[rev-vdW-DF2] substitutional Al at the Pt site 1.0 Å below the Si-terminated PtSi(011) surface, b < a < c setting, Al relaxes off-site (remark: this method missed its lab check on pure metals): substitution energy (Al taken from solid Al, Pt returned to solid Pt) = 1.17 eV, segregation energy (from the like site 4.0 Å deep, negative if this site is favored) = -0.61 eV
[HSE06 on r2SCAN+rVV10 geometries] Hf0.5Zr0.5O2 (polar orthorhombic Pca2₁) doped with Y on 6.25% of the cation sublattice and charge-balanced by vacancies on 1.56% of O sites, film orientation (001), biaxial strain -2%, one Hf15Zr15Y2O63 SQS, switching path: uniform, via Pbcm, oxygen through the cation planes: computed band gap (at the transition state) = 4.9 eV
[optB88-vdW//r2SCAN+rVV10] methyl-terminated amorphous SiO2 with residual OH (2.8 Si-CH3 and 1.4 OH per nm²), a model of SiOCH, inhibitor layer of butyl(dimethylamino)dimethylsilane (bound by SiMe2(nBu)(NMe2) + H* → SiC6H15* + C2H7N), in-plane cell area 1.45 nm² (remark: r2SCAN+rVV10 missed its lab check on layers' densities and losses; another form might fill its gaps; one patch of a glass that a learned potential made; the slab may have a lower form): saturation coverage (until sites run out or further molecules gain over 0.5 eV less than the first) = 0.7 molecules per nm²
[rev-vdW-DF2] CH3CC adsorbed on the (010) surface of ScSi with mixed Sc/Si termination (lattice parameters c < a < b): shortest bond from adsorbate C to surface Si = 1.92 Å, shortest bond from adsorbate C to surface Sc = 2.31 Å, longest C-C bond length within the adsorbate = 1.51 Å, longest C-H bond length within the adsorbate = 1.11 Å
[r²SCAN] CuAl in C2/m, Cl substituting for Al in an off-center position, Al 4i site having Cu as its 1NN at 2.43 Å, cell setting with β = 125°: relaxation volume (240-site supercell) = 10.7 Å³, distance from the defect atom to the nearest Cu atom = 2.28 Å, displacement of the Cl defect atom from the center of its site = 0.82 Å, Bader charge of the Cl defect atom = -0.88 e
[r2SCAN+rVV10] t-phase HfO2 (P42/nmc) with 6.25% Al (cation-site basis) and 1.56% compensating O vacancies (O-site basis), epitaxial constraint: polar phase (001), biaxial strain +3%, orientation of lowest energy for this phase, 1 SQS, Hf30Al2O63 (remark: the tetragonal cell is distorted, and is tetragonal only on average): density = 9.649 g/cm³, effective polar phonon frequency = 269 cm-1
[LAK on r2SCAN geometries] a-InGaZnO (In:Ga:Zn = 1:4:1), O atom (bonded to 2 Ga and 1 Zn; 2.91 Å from the defect) at an O vacancy holding one H (charge -1; as H on metal; the missing O was bonded to 1 In and 2 Ga; nearest metals Ga at 1.7 Å, In at 1.8 Å, Ga at 2.3 Å, Ga at 3.2 Å and Ga at 3.3 Å) (remark: such values missed their lab check; a learned potential made the glass; metals trap two of the electrons, and in HSE06 such forms are almost never as stable as charge +1; the sign means little, as η is near 1): quadrupole coupling C_Q of ¹⁷O = -4.73 MHz
[r2SCAN+rVV10] SiCl4 on GaN(10-10) capped by one F per surface Ga and one H per surface N, molecular adsorption, coverage 1.01 nm⁻² (remark: at best metastable, as a reacted form is lower in r2SCAN+rVV10): net Bader charge on the adsorbate = 0.03 e, vacuum level shift on adsorption = -0.35 eV
[rev-vdW-DF2] Ag in place of one Rh atom 2.3 Å below the Al/Rh-terminated RhAl(110) surface: height of Ag above the clean surface's top atoms = -2.17 Å, displacement of Ag from the lattice site = 0.08 Å, distance from Ag to the nearest Al = 2.65 Å, distance from Ag to the nearest Rh = 2.89 Å, Bader charge of Ag = -0.84 e, largest displacement of a host atom = 0.22 Å
[r²SCAN] a-In-Zn-O (cation ratio In:Zn = 1:1), O atom (bonded to 2 In and 3 Zn at 1.96 to 2.45 Å), pristine, quenched model 1 (remark: such values missed their lab check; a learned potential made the glass): quadrupole coupling C_Q of ¹⁷O = 1.30 MHz, field-gradient asymmetry η = 0.42
[harmonic transition-state theory on rev-vdW-DF2] the reaction iPr-dad* → 2 CH3CH(CH3)NCH* on Ni/Si-terminated NiSi(111), iPr-dad: 1,4-diisopropyl-1,4-diazabutadiene (remark: this method missed its lab check on barriers; the barrier may be too low, as DFT didn't follow the whole path): log10 of the backward rate constant in s⁻¹ (300 °C, per site at unit coverages) = 6.1, log10 of the reaction probability per collision from the gas (300 °C) = 0.0
[RPBE//rev-vdW-DF2] reaction Hf(N(CH3)2)2N* + H* → Hf(N(CH3)2)N* + HN(CH3)2* on Hf/N-terminated HfN(100) (remark: the program warned about an electronic state; the saddle is only one stage's, and another may be higher; a much lower path may exist; DFT didn't follow the whole path): activation barrier from the separately adsorbed reactants = 2.56 eV
[HSE06 on r2SCAN+rVV10 geometries] antipolar Pbca Hf0.5Zr0.5O2 co-doped with 12.5% Y and 6.25% Ti on the cation sublattice and charge-compensated by 3.12% vacancies on the O sublattice, zero stress, one Hf13Zr13Y4Ti2O62 special quasirandom structure (SQS) (remark: not checked against measurements): highest filled level relative to the polar Pca21 phase's (aligned at the anions) = -0.07 eV, lowest empty level relative to the polar Pca21 phase's (aligned at the anions) = -0.20 eV
[r2SCAN+rVV10] polar o-phase (Pca21) HfO2 (111) film with 5 layers of metal ions and vacuum on both sides, polar c direction, ε_∥ = +3% (biaxial), each 48 Å² cell carrying 1 extra OH⁻ on its positive surface and 1 extra H⁺ on its negative surface (remark: not checked against measurements): surface energy (mean of both faces, relative to the equally strained crystal and free H2O at 0 K) = 1.4 J/m², energy relative to the bulk monoclinic (P21/c) phase without strain and free H2O at 0 K = 532.3 meV per cation, energy of the equally strained crystal that it was cut from relative to the bulk monoclinic (P21/c) phase without strain = 112.7 meV per cation, energy change from the bare film (per pair of charges put on the faces, taking up H2O, negative if favorable) = -2.216 eV
[r²SCAN] a-InGaZnO (In:Ga:Zn = 2:1:3), O atom (bonded to 1 In, 1 Ga and 2 Zn; 2.64 Å from the defect) at an O vacancy holding two H (charge +2; as one H on metal and a hydroxyl; the missing O was bonded to 1 In and 3 Zn; nearest metals Zn at 1.7 Å, Zn at 2.2 Å, Zn at 2.2 Å, In at 2.5 Å and Zn at 3.0 Å) (remark: such values missed their lab check; a learned potential made the glass): quadrupole coupling C_Q of ¹⁷O = 3.29 MHz, field-gradient asymmetry η = 0.62
[RPBE//r2SCAN+rVV10] initially unpassivated silver (111) surface with iodine adsorbed to an areal density of 4.6 atoms/nm², removal of one surface atom as Ag(g), 0.86 nm² slab cell (remark: not checked against measurements; an upper bound): removal energy (at the easiest site found, with any ligands taken from the surface) = 2.16 eV
[detailed balance with unit sticking on r2SCAN+rVV10//rev-vdW-DF2] tmeda adsorbed on Al/Co-terminated CoAl(110), tmeda: tetramethylethylenediamine (remark: the same calculation in rev-vdW-DF2 missed its lab check on binding energies; the slab's lower magnetic state isn't used): log10 of the desorption rate constant in s⁻¹ (200 °C) = 4.7, log10 of the desorption rate constant in s⁻¹ (300 °C) = 7.1, log10 of the desorption rate constant in s⁻¹ (400 °C) = 8.8
[HSE06 (relaxed in HSE06)] nitrogen substituting for oxygen in amorphous InGaZnO4 generated with a cooling rate of 270 K/ps, O site, originally CN = 4 with r(Zn–O) = 1.87, 1.98 Å and r(In–O) = 2.08, 2.22 Å (remark: a learned potential made the glass; not checked against measurements, and a related check on crystals missed; one site in one model; includes a lasting rearrangement of the glass): effective correlation energy U = -0.61 eV
[GGA-PBEsol] AlN(10-10) fully covered with Al–NH2 and N–H groups (one adsorbate per top-layer Al or N), band of the Al-N stretch of NH2 bonded to Al and Hf (mixed with the motion of the slab's own bonds; one mode per cell) at the reacting site after the step N-H* + Hf(NMe2)4 → N-Hf(NMe2)3* + HNMe2, 0.9 nm² per periodic cell (remark: the product may have lower forms): harmonic wavenumber = 665 cm-1
[HSE] alpha-Al2O3 in #167, oxygen-carbon pair (O(i)–C(Al)), charge 0, spin 1/2, about C1 symmetry, nucleus: C with 3 O at 1.20 to 1.35 Å, part of the defect, 2.43 Å from the atom with the most spin (remark: this charge is never the stable one): principal ¹³C hyperfine value (smallest in size) = -7.20 MHz, principal ¹³C hyperfine value (middle in size) = 8.33 MHz, principal ¹³C hyperfine value (largest in size) = -14.3 MHz, core-polarization part of the isotropic ¹³C hyperfine coupling = -7.95 MHz
[transition-state theory on HSE06-D3(BJ)//r2SCAN+rVV10] amorphous Si3N4 with 4.3 NH2 and 4.3 NH per nm², reaction [C5H7O2]* + MoO2Cl2 → Cl* + [C5H7O2]MoO2Cl at a full inhibitor layer of acetylacetone (enol) (bound by Hacac + NH2* → C5H7O2* + NH3; 3.4 per nm²), less one molecule per cell,, 1.16 nm² cell, gas at 10 Pa (remark: not checked against measurements; its edge-sharing tetrahedra may be unusually reactive; one patch of a glass that a learned potential made; the slab has a lower form; with estimated vibrations): log10 of the rate constant of the reaction from the adsorbed state in s⁻¹ (400 °C) = -7.6
[r²SCAN] ZrO2 with the monoclinic P21/c structure, Gd acceptors on 6.25% of the cation sublattice, O-site vacancies (1.56%) providing charge compensation, epitaxial constraint: polar phase (001), biaxial strain +2%, orientation of lowest energy for this phase, 1 SQS, Zr30Gd2O63 (remark: not checked against measurements; 4f levels left out): computed band gap (counting any defect levels) = 4.1 eV
[ωB97M-V//ωB97X-D3(BJ)] gaseous Hf(OMe)3(OH2), name: aquatrimethoxohafnium (remark: not checked against measurements): adiabatic electron affinity (the anion is in loosely held pieces) = 0.34 eV
[binary-encounter-Bethe (BEB) theory on Hartree-Fock orbitals with an ωB97M-V threshold] gaseous SrMe2, name: dimethylstrontium (remark: not checked against measurements): peak total electron-impact ionization cross section = 12.3 Å², electron energy at the peak of the ionization cross section = 56 eV
[RPBE ΔSCF on r2SCAN+rVV10 geometries] adsorbate-free Ru(0001), surface Ru atom (bonded to H and 9 Ru; level with the adsorbate-free surface's top heavy atom; one of 3 alike) beside the adsorbed product of the step N2H4 → NHNH2* + H* (N2H4 dissociates at a bond to H), at a coverage of 0.99/nm² (remark: the product may have lower forms): core-level Ru 3d5/2 binding energy (from the Fermi level, calibrated to one measured line) = 279.69 eV, core-level Ru 3d5/2 binding-energy shift (relative to the substrate's own line) = -0.30 eV
[DD-RSH-CAM] wurtzite InN in #186, arsenic substituting for nitrogen (As(N)) (remark: a charge may not be stable; this method missed its lab check): highest stable charge = 2 e
[LAK + Boltzmann transport with a constant mean free path] ScGe2 in #63, r2SCAN cell and atomic positions, with b > a > c (remark: the same calculation in r2SCAN missed its lab check; a component's sign depends on the scattering that is assumed; so anisotropic that a polycrystal's value can lie far from the mean): ordinary weak-field Hall coefficient at 295 K (negative if electron-like) (field along a) = 1.41 ×10⁻¹⁰ m³/C, ordinary weak-field Hall coefficient at 295 K (negative if electron-like) (field along b) = 0.963 ×10⁻¹⁰ m³/C, ordinary weak-field Hall coefficient at 295 K (negative if electron-like) (field along c) = 3.98 ×10⁻¹⁰ m³/C, ordinary weak-field Hall coefficient at 295 K (negative if electron-like) (averaged over directions) = 2.12 ×10⁻¹⁰ m³/C
[rev-vdW-DF2] coherently strained Os film on bare TiN(100) (remark: the same calculation in r2SCAN+rVV10 missed its lab check on wetting): energy per atom to add monolayer 1 from the unstrained bulk metal (negative if it wets) = 2.26 eV, energy per atom to add monolayer 2 from the unstrained bulk metal = -0.09 eV, energy per atom to add monolayer 3 from the unstrained bulk metal = 0.80 eV, change in surface energy from the first monolayer, against the bulk metal = 4.05 J/m², binding energy per atom of the first monolayer against free atoms (positive if bound) = 6.46 eV
[r²SCAN] Hf0.5Zr0.5O2 with the monoclinic P21/c structure, Lu acceptors on 6.25% of the cation sublattice, O-site vacancies (1.56%) providing charge compensation, zero stress, one Hf15Zr15Lu2O63 special quasirandom structure (SQS) (remark: not checked against measurements): mean optical permittivity = 4.63
[r²SCAN] SiGe (F-43m) with Sb on 0.926% of the Si sites (2.2×10²⁰ cm⁻³), ordered alloy, periodic array of neutral dopants, at the undoped r2SCAN lattice, no spin-orbit coupling (remark: the same calculation in HSE06 missed its lab check): Fermi level above the valence band edge = 0.870 eV, optical effective mass of the electrons = 0.321 m_e, unscreened plasma energy = 0.966 eV
[ωB97M-V//ωB97X-D3(BJ)] gaseous IrClBr⁺, cation of: bromochloroiridium (remark: a ground state's spin is unsure): ground-state spin multiplicity = 5
[HSE06-D3(BJ)//r2SCAN+rVV10] amorphous MoO3 with 4.1 OH/nm² (model of the native oxide on Mo), reaction O-H* + MoOF4 → O-MoOF3* + HF, in-plane cell area 1.46 nm² (remark: r2SCAN+rVV10 missed its lab check on barriers; a lower path may exist; from a constrained structure, not a true saddle; one patch of a glass that a learned potential made): activation barrier (from the adsorbed state) = 0.69 eV, transition-state energy (relative to the separated reactants) = -0.16 eV